First-principles data

two CsCl-type RuAl(110) electrodes joined by 7.9 N atoms per nm², listed from the bottom up, close-packed rows parallel / r²SCAN + Landauer transport (remark: this method missed its lab check on sharp joins of pure metals; an idealized interface; it has moments that may be an artifact; a lower structure may exist) / specific resistance 1.66 fΩ m² / mean electron reflection probability 69.2 % / Landauer conductance per area 0.4180 ×10¹⁵ S/m²
the reaction SiCl2I* → SiClI* + Cl* on Si-terminated TaSi2(10-12) / r²SCAN+rVV10//rev-vdW-DF2 (remark: not checked against measurements) / reaction energy (each species adsorbed separately) -0.25 eV
fluorine-terminated m-ZrO<sub>2</sub>(-111) with a F surface density of 18.0 nm⁻², reaction Zr* + 4 F* + 2 SiH4(g) → Zr vacancy + ZrH2F2(g) + 2 SiH3F(g) at a top Zr atom (originally bonded to already come out onto the surface, 6.4 Å from its site, and has 6 F), in a rebuilt form of the surface, 1.33 nm² cell / r²SCAN+rVV10 (remark: this method missed its lab check on which materials etch; the surface has many rebuilt forms, and lower ones may exist; the surface is metastable, as it has a lower form) / overall reaction energy per atom removed 4.85 eV
a parallel bilayer of H-MoTe2 sliding from AbA BcB to AbA CaC stacking, sites lettered from the bottom, anions in capitals / rev-vdW-DF2 (remark: not checked against measurements; sensitive to the choice of valence shells) / energy of a shear domain wall (Frenkel-Kontorova model) 0.915 eV/nm / energy of a tensile domain wall (Frenkel-Kontorova model) 1.466 eV/nm / width of a tensile domain wall (Frenkel-Kontorova model) 5.23 nm
originally adsorbate-free Ge(100) with buckled dimer rows in p(2×2) order, with 9.4 N nm⁻² added by adsorption, 1.28 nm² cell / r²SCAN+rVV10 (remark: a rebuilt layer, which a real surface needn't reach; this method missed its lab check on level shifts) / highest occupied level of the slab's upper half (relative to vacuum) -4.81 eV / lowest unoccupied level of the slab's upper half (relative to vacuum) -4.00 eV
In–O bond-breaking step in the wet etching of In<sub>2</sub>O<sub>3</sub> (modeled by the In(OH)<sub>2</sub>(H<sub>2</sub>O)-OIn(OH)<sub>2</sub>(H<sub>2</sub>O) cluster) by aqueous HO<sub>2</sub>⁻ with retention of the etchant's O–O bond, 3 further explicit waters, etchant at 1 mol/L, a path on which the metal first binds the new group / ωB97M-V/SMD//B3LYP-D4 (remark: this method missed its lab check; no saddle was found, so a constrained structure stands in for it; includes the metal's uptake of water; the metal may hold too few waters; forms with a further bridge, which can be much lower, were left out) / electronic energy of the first transition state relative to the separated reactants (In-O forms) -126.9 kJ/mol
dual cation-doped m-HfO<sub>2</sub> (P21/c) with Al on 6.25% and Si on 3.12% of cation sites and charge-compensating vacancies on 1.56% of O sites, stress-free, one quasi-random Hf29Al2SiO63 cell / DFT-LDA (remark: not checked against measurements) / shortest edge of the pseudocubic cell 5.041 Å / middle edge of the pseudocubic cell 5.086 Å / longest edge of the pseudocubic cell 5.229 Å
amorphous In-Zn-O with In:Zn = 1:2, In atom (with a share of the trapped electrons; neighbours O at 2.07, 2.18 and 2.22 Å; nearest metal In at 2.84 Å; 1.69 Å from the defect) at an O vacancy (charge 0; the missing O was bonded to 4 In; nearest metals In at 1.7 Å, In at 1.8 Å, In at 2.5 Å, Zn at 2.9 Å and In at 2.9 Å) / r2SCAN meta-GGA (remark: not checked against measurements; a learned potential made the glass; includes a lasting rearrangement of the glass; with the core hole its sign may differ) / initial-state In 1s binding-energy shift (relative to its element's mean in the defect-free film) 0.52 eV / initial-state In 1s binding-energy shift (relative to the same atom without the defect) 0.38 eV
Si(100)-(2×1):H with one H per dimer atom, etch step (*Si)2(*SiH)SiH + HCl(g) → (*Si)2SiHCl + *SiH2 (HCl breaking the Si-Si dimer bond; doped with As; As in place of a subsurface Si, two bonds from the site), 1.18 nm² cell / r²SCAN+rVV10 / Si-Cl distance at the transition state (a bond that the reaction forms) 3.09 Å / Si-H distance at the transition state (a bond that the reaction forms) 1.76 Å / Cl-H distance at the transition state (a bond that the reaction breaks) 1.57 Å / Si-Si distance at the transition state (a bond that the reaction breaks) 3.26 Å / lower bound on the transition state's imaginary frequency 545 cm-1
InGaZnO<sub>4</sub> in the amorphous phase, Ga atom (bonded to 4 O at 1.82 to 1.86 Å), defect-free, quenched sample 4 / HSE06 on r²SCAN geometries (remark: such values missed their lab check; a learned potential made the glass) / quadrupole coupling C_Q of ⁷¹Ga -12.4 MHz
Al2O3, recoiling O atom, corundum structure, bonded to 4 Al, 190-atom cell at 0 K, kicked about 3° off the line of one of its bonds, towards that neighbour, 3° from pointing at a bonded neighbour, 120° from the c axis, on a line that passes 0.1 Å from the Al atom 1.9 Å ahead, one trajectory after a recoil of 42.8 eV / RPBE on r²SCAN geometries (remark: not checked against measurements) / potential energy over the perfect crystal's (at the trajectory's highest frame) 30.59 eV
gas-phase dissociation SiH2(NMe2)2 → SiH2(NMe2) + NMe2 / CCSD(T)//ωB97X-D3(BJ) (remark: not checked against measurements) / bond dissociation energy at 0 K 4.01 eV
Ti<sub>3</sub>SiC<sub>2</sub> (titanium carbosilicide) (space group P6<sub>3</sub>/mmc, #194) / PBEsol + Boltzmann transport (remark: the same calculation in r2SCAN missed its lab check) / phonon-limited resistivity at 373 K (along a) 19.2 μΩ cm / phonon-limited resistivity at 373 K (along c) 26.0 μΩ cm / phonon-limited resistivity at 373 K (averaged over directions) 21.0 μΩ cm
a-SiCN:H with 39 at.% H (modeled as Si<sub>36</sub>N<sub>22</sub>C<sub>28</sub>H<sub>54</sub>), reaction Si-CH3 + NH3 → Si-NH2 + CH4 of one molecule with one Si-CH3 bond, at one 1.87 Å bond picked for a low transition state, with the attacked Si bonded to 2 N and 2 C, and the leaving C to 3 H and 1 Si at angles of 109°, 110° and 114° to the bond / r²SCAN+rVV10 (remark: this method missed its lab check on reaction energies; the glass is a bond-switching model) / reaction energy (from the free gas and the empty glass, with the by-product removed to the gas, negative if favourable) -0.90 eV
monoclinic HfO2 (space group P21/c), interstitial B, net spin 1 μB at charge -2 and 0 μB at charge -3, in a metastable form at charge -2 / DD-r²SCAN (remark: one charge is never the lowest (negative U); such values missed their lab check) / relaxation energy (charge -2, from the geometry of charge -3) 0.94 eV / Huang Rhys factor (charge -2, from the geometry of charge -3) 28 / effective phonon energy (charge -2, along the -2/-3 configuration coordinate) 26 meV / relaxation energy (charge -3, from the geometry of charge -2) 0.94 eV / Huang Rhys factor (charge -3, from the geometry of charge -2) 27 / effective phonon energy (charge -3, along the -2/-3 configuration coordinate) 28 meV
gaseous YMeCl2, name: dichloro(methyl)yttrium / ωB97M-V//ωB97X-D3(BJ) / C 2p share of the orbital emptied by vertical ionization 73 % / Y 4d share of the orbital emptied by vertical ionization 6 % / Cl 3p share of the orbital emptied by vertical ionization 4 % / root-mean-square radius of the orbital emptied by vertical ionization 1.5 Å